{"compound": "BaFe3NiP12", "space_group": "R-3, rhombohedral", "method": "r2SCAN", "bulk elastic modulus [GPa]": 149}
{"compound": "MoRe3B4", "space_group": "P3m1, trigonal", "method": "r2SCAN", "bulk elastic modulus [GPa]": 339}
{"compound": "TaWC2", "space_group": "P4/mmm, tetragonal", "method": "r2SCAN", "bulk elastic modulus [GPa]": 361}
{"compound": "BeV2O4", "space_group": "P21/c, monoclinic", "method": "r2SCAN+U", "bulk elastic modulus [GPa]": 212}
{"compound": "Mn3RhPd2", "space_group": "C2/m, monoclinic", "method": "r2SCAN", "bulk elastic modulus [GPa]": 149}
{"compound": "SmMoO3", "space_group": "Pnma", "method": "r2SCAN+U", "bulk elastic modulus [GPa]": 187}
{"compound": "ordered Ba0.5Sr1.5CuO3", "space_group": "Pmm2, orthorhombic", "method": "r2SCAN", "bulk elastic modulus [GPa]": 102}
{"compound": "Ca3B7C13", "space_group": "Pmm2, orthorhombic", "method": "PBEsol", "bulk elastic modulus [GPa]": 136}